Computed values

formula, symmetry, measured, method, shear modulus of elasticity [GPa], Young's modulus [GPa], transverse contraction ratio, crystallographic density D_x [g/cm^3], bulk modulus [GPa], universal elastic anisotropy (A_U)
IrIn6Bi2, #38, -, r2SCAN+rVV10, 18.5, 50.7, 0.37, 9.46, 63.9, 0.25
Ba2(CN2)BrCl, #8, -, r2SCAN+rVV10, 11.0, 30.3, 0.37, 4.02, 37.5, 1.5
cubic neodymium aluminate, -, "NdAlO3 (perovskite, R-3c): density 6.89 g/cm³ (from unit-cell volume)", r2SCAN, 154, 375, 0.22, 6.93, 219, 0.13
Pd4CuIn3, P4/mmm, -, r2SCAN, 33.2, 92.5, 0.39, 10.6, 142, 5.3
Pd2CuZn, #123, -, r2SCAN, 61.2, 164, 0.34, 10.5, 169, 1.6
MgPd8Cu2, #12, -, r2SCAN, 50.4, 137, 0.36, 10.5, 164, 2.1
Al2TiCl8, #15, -, r2SCAN+U+rVV10, 7.0, 17.6, 0.26, 2.27, 11.6, 1.2
CrSbO4, I-4m2, -, r2SCAN+U, 79.6, 206, 0.29, 5.45, 162, 1.4
Ca5ScIn6, #71, -, r2SCAN, 23.7, 59.8, 0.26, 4.76, 42.0, 2.5
CaY2Si2S8, #9, -, r2SCAN, 17.1, 45.6, 0.33, 3.02, 44.1, 0.65
HfCrIn5, #123, -, r2SCAN, 26.7, 71.2, 0.33, 8.56, 69.6, 1.0
La6N5F, C2/m, -, r2SCAN, 63.0, 160, 0.27, 6.92, 117, 0.07
MnTeSe4, #12, -, r2SCAN+rVV10, 18.3, 46.4, 0.27, 5.69, 27.3, 2.9
CsVF4, #13, -, r2SCAN+U, 24.8, 61.4, 0.24, 4.35, 39.5, 0.71
La2AgIn, #225, -, r2SCAN, 15.2, 41.5, 0.36, 6.96, 49.6, 1.8
SrCaSeS, #160, -, r2SCAN+rVV10, 36.2, 88.8, 0.23, 3.74, 54.0, 0.45